the gas-phase ligand exchange Ru(Me-amd)2(CO)2 + AlH3 → RuH(Me-amd)(CO)2 + AlH2(Me-amd) (Me-amd: N,N'-dimethylacetamidinate) was studied in ωB97X-D3(BJ), where its length of the newly formed Al–N bond in the second product equals 1.93 Å, its Mayer bond order of the new Al-N bond in the second product equals 1.31 and its Hirshfeld charge of the aluminum atom in the second product equals 0.39 e.
Ge_P at the (111) intrinsic stacking fault in AlP (space group F4̄3m, #216) (defect charge of -1) was studied in r²SCAN (VASP) (remark: not checked against measurements; uncertain by about 0.005 eV from the potential step across the fault), where its dopant segregation energy at the site closest to the fault plane, taken from the side of the polar fault with the lower dopant energy, negative values meaning segregation is favored equals 0.008 eV and its minimum segregation energy over sites near the planar fault, for the side of the polar fault on which the defect has the lower energy, negative if bound to the fault equals -0.009 eV.
the short-circuited Pd/PbTiO₃/Pd heterostructure (tetragonal P4mm film, all layers (001)-oriented) (17 cation planes thick, ending in PbO, fcc Pd strained to fit the film, abrupt single-domain model) was studied in r²SCAN+rVV10 (remark: not checked against measurements), where its out-of-plane polarisation at the film centre normalised to the bulk value equals 89 %.
Within DFT-r2SCAN, I4/mmm Pt2Si(112) with a flat, clean surface (1×1 lateral periodicity) is found to have a percentage change in the first interlayer spacing on relaxation of -3.0 %.
the reaction MoH2(Cp)* → MoH2* + (Cp)* on Si-terminated tetragonal MoSi2(112) was studied in rev-vdW-DF2 (remark: a much lower path may exist; the saddle is mainly another motion than the bond's breaking), where its molybdenum-carbon distance in the activated complex (bond being broken) equals 2.66 Å, its imaginary frequency of the transition state (magnitude, rigid slab) equals 156 cm-1, its Bader charge on the adsorbate in the transition state (net) equals -0.87 e and its ZPE(TS) − ZPE(reactant state) equals -0.11 eV.
Ge–Ge bond cleavage in GeH₂(GeH₃)-GeH₃ (Ge cluster model) by H2O, assisted by HF, in aqueous solution (3 extra explicit H2O, [etchant] = 1 M, direct route, no adduct) was studied in ωB97M-V/SMD//B3LYP-D4 (remark: this method missed its lab check), where its Eel(reactant complex) − Eel(separated reactants) equals -29.2 kJ mol⁻¹, its electronic energy of the transition state relative to the separated reactants (Ge-O forms, Ge-Ge breaks and H transfer) equals 119.2 kJ/mol and its ΔEel(separated reactants → product complex) equals -3.8 kJ mol⁻¹.
a neutral Sb atom interacting with a neutral Ta atom in vacuum (lowest of the calculated electronic states) was studied in scalar-relativistic r²SCAN, where its E_HOMO at R = 1.5 Å equals -4.43 eV, its E_HOMO at R = 1.6 Å equals -4.42 eV, its E_HOMO at R = 1.8 Å equals -4.77 eV, its E_HOMO at R = 2 Å equals -4.90 eV, its E_HOMO at R = 2.2 Å equals -4.96 eV and its E_HOMO at R = 2.4 Å equals -5.10 eV.
Co on B's site in BN (space group F-43m) was studied in DFT-r2SCAN, where its μ_Co in the PAW sphere at defect charge state q = -1 equals 2.25 μB.
A Zn atom (neighbours O at 1.91, 2.00, 2.03 and 2.43 Å; H at 1.81 Å; nearest metal Ga at 2.98 Å; 1.81 Å from the defect) at interstitial H (charge 0; as H on metal; nearest metals Zn at 1.8 Å, Zn at 2.3 Å, Zn at 2.3 Å, Ga at 2.3 Å and Ga at 2.5 Å) in a-InGaZnO (In:Ga:Zn = 4:1:1) was studied in HSE06 on r²SCAN geometries (remark: a learned potential made the glass; the structure isn't a minimum in HSE06; this form is never the stable one in HSE06), where its spin-up minus spin-down s-electron count in the atomic PAW sphere equals 0.008 electrons, its l = 1 projected spin population in the atom's PAW augmentation sphere equals 0.024 electrons and its d-orbital spin population in the atom's PAW sphere equals 0.036 electrons.
Se replacing O (SeO) in quartz (SiO₂) (space group P3₂21, #154) (total magnetic moment 1 μB for q = -1 and 0 μB for q = -2, metastable configuration at q = -2) was studied in DFT-r2SCAN (remark: one charge is never the lowest (negative U); it has rearranged away from the named sites; one vibration describes it poorly; one charge would lose its carrier to a band; from an extrapolated curve; such values missed their lab check), where its Huang–Rhys factor in charge state -2, starting from the geometry of charge state -1 equals 67.
Within transition-state theory on HSE06-D3(BJ)//r²SCAN+rVV10, the reaction GeH2* → GeH* + H* (decomposition of an adsorbed fragment; the group's H moves to a surface Si atom that is two bonds from its site) bridging the two atoms of one dimer (Si and Si) on (001)-(2×1) surface of Si, clean away from the reaction site (2.36 nm² surface cell) (remark: r2SCAN+rVV10 missed its lab check on barriers; the path was followed in a higher electronic state) is found to have a base-10 logarithm of the barrier-crossing rate constant in s⁻¹ at 400 °C of 6.5, a base-10 logarithm of the barrier-crossing rate constant in s⁻¹ at 600 °C of 8.0, a base-10 logarithm of the barrier-crossing rate constant in s⁻¹ at 800 °C of 8.9 and a base-10 logarithm of the barrier-crossing rate constant in s⁻¹ at 1000 °C of 9.6.
A Ga atom (neighbours O at 1.89, 1.93 and 2.00 Å; nearest metal Zn at 3.09 Å; 2.67 Å from the defect) with the most spin in its sphere at an O vacancy holding one H (charge 0; as H on metal; the missing O was bonded to 1 Ga and 3 Zn; nearest metals Zn at 1.7 Å, Zn at 1.9 Å, Zn at 2.3 Å, Ga at 2.7 Å and Zn at 3.3 Å) in amorphous GaZnO_x (Ga/Zn = 1/2) was studied in LAK on r²SCAN geometries (remark: not checked against measurements; a learned potential made the glass; the isotropic part lacks core polarization; this form is never the stable one in HSE06), where its isotropic hyperfine parameter for ⁶⁹Ga equals 2357 MHz, its gallium-69 principal hyperfine value of least magnitude equals 2311 MHz, its ⁶⁹Ga hyperfine coupling Ayy (intermediate-magnitude principal value) equals 2313 MHz and its principal ⁶⁹Ga hyperfine coupling constant of largest magnitude equals 2445 MHz.
A Zn atom (bonded to 4 O; 3.66 Å from the defect) at interstitial H (charge -1; as H on metal; nearest metals In at 2.1 Å, In at 2.2 Å, In at 2.2 Å, In at 2.9 Å and Zn at 2.9 Å) in a-InGaZnO (In:Ga:Zn = 5:1:6) was studied in DFT-r2SCAN (remark: not checked against measurements; a learned potential made the glass; usually not the lowest form at this charge; without the cell's charged background, about 0.2 eV higher per unit of positive charge; with the core hole its sign may differ), where its Zn 1s XPS binding energy shift (initial-state approximation) referenced to the mean of all Zn sites in the defect-free film equals -0.06 eV and its Zn 1s BE shift (initial state only, same atom, defective minus pristine) equals 0.09 eV.
An O atom (bonded to 1 Ga and 2 Zn; 3.98 Å from the defect) at an O vacancy holding one H (charge -1; as H on metal; the missing O was bonded to 1 In, 1 Ga and 1 Zn; nearest metals In at 1.7 Å, Ga at 1.8 Å, Zn at 2.1 Å, Zn at 2.8 Å and Ga at 3.1 Å) in amorphous InGaZnO₄ quenched at 3 K/ps was studied in DFT-r2SCAN (remark: not checked against measurements; a learned potential made the glass; metals trap two of the electrons, and in HSE06 such forms are almost never as stable as charge +1; without the cell's charged background, about 0.2 eV higher per unit of positive charge; with the core hole its sign may differ), where its O 1s XPS binding energy shift (initial-state approximation) referenced to the mean of all O sites in the defect-free film equals -0.01 eV and its O 1s BE shift (initial state only, same atom, defective minus pristine) equals -0.01 eV.
Within r²SCAN+rVV10, the etch step (*GeCl)(*Si)2SiCl + HCl(g) → (*Si)2SiCl2 + *GeHCl (HCl breaking the Si-Ge dimer bond) on Si0.5Ge0.5(100)-(2×1), with one Cl on each dimer atom (at the Si that starts bonded to Cl at 2.05, Si at 2.34, Si at 2.36 and Ge at 2.47 Å, whose 2.47 Å bond breaks, 1.22 nm² cell) (remark: one random arrangement of the alloy) is found to have a zero-point contribution to the activation barrier measured from the adsorbed reactant of -0.07 eV, a ΔE_ZPE of the transition state vs. separated reactants of -0.04 eV, a change in zero-point energy upon adsorption, before reaction of 0.03 eV and a ΔE_ZPE for forming the product from the separated reactants of 0.06 eV.
A Ga atom (with a share of the trapped electrons; neighbours O at 1.82, 1.91 and 1.92 Å; nearest metal In at 2.69 Å; 1.37 Å from the defect) at an O vacancy (charge 0; the missing O was bonded to 1 In, 1 Ga and 1 Zn; nearest metals Ga at 1.4 Å, Zn at 2.0 Å, In at 2.0 Å, In at 3.3 Å and Zn at 3.4 Å) in amorphous In-Ga-Zn oxide (In:Ga:Zn = 2:3:1) was studied in LAK on r²SCAN geometries (remark: such values missed their lab check; a learned potential made the glass), where its ⁷¹Ga quadrupolar coupling constant C_Q equals 26.9 MHz and its EFG asymmetry parameter η equals 0.46.